DFT results

crystal, method, remark, "E_ads (vs. isolated atom, negative = bound) [eV]"
a single F adatom on W(110), PBEsol, not checked against measurements, -5.246
Ru monomer on a monolayer of Nb strained pseudomorphically to Ta(110), RPBE, the same calculation in r2SCAN+rVV10 missed its lab check on metal adatoms; the added element's arrangement is assumed, -5.853
a single Mo adatom on Ru(0001) with Mo in a quarter of its top layer, r2SCAN+rVV10, this method missed its lab check on metal adatoms; the added element's arrangement is assumed, -5.202
"single Si adatom on bare CoSi2(111), ending in a Si-Co-Si trilayer", RPBE, not checked against measurements, -4.495
individual Mo adatom on the (2×1) reconstruction of Si(100) with all dimer atoms singly H-terminated, r2SCAN+rVV10, "this method missed its lab check on metal adatoms; the adatom is metastable, as it's lower once it enters or rearranges the surface; it lies within the top layers, so is no ordinary adatom", -2.638
isolated Ir adatom on Rh(111) under 3% biaxial tensile strain, PBEsol, the same calculation in r2SCAN+rVV10 missed its lab check on metal adatoms; functionals disagree on its spin, -6.314
In_1 on clean TiN(100), r2SCAN+rVV10, this method missed its lab check on metal adatoms; the program warned about an electronic state, -1.929
"Ru/Cu(100) (single Ru adatom, 0.25 ML S)", PBEsol, the same calculation in r2SCAN+rVV10 missed its lab check on metal adatoms; functionals disagree on its spin; the added element's arrangement is assumed, -5.340
"Si/c-TaN(100) (single adatom, clean distorted surface)", RPBE, "not checked against measurements; the adatom is metastable, as it's lower once it enters or rearranges the surface; a soft, vacancy-free slab, unlike the real crystal", -3.867
single Mo adatom on the Mo/Co(0001) surface alloy with 25% Mo in the top layer, r2SCAN+rVV10, this method missed its lab check on metal adatoms; the added element's arrangement is assumed, -4.002
W monomer on a monolayer of Ta strained pseudomorphically to Mo(110), RPBE, the same calculation in r2SCAN+rVV10 missed its lab check on metal adatoms; the added element's arrangement is assumed, -5.503
a single Co adatom on Nb(110), r2SCAN+rVV10, this method missed its lab check on metal adatoms; functionals disagree on its spin, -4.100
W adatom on Ir(100), RPBE, the same calculation in r2SCAN+rVV10 missed its lab check on metal adatoms, -7.244
H adatom on Ag(111), PBEsol, not checked against measurements, -2.299
single Cu adatom on bare wurtzite ZnO(10-10), PBEsol, the same calculation in r2SCAN+rVV10 missed its lab check on metal adatoms, -1.933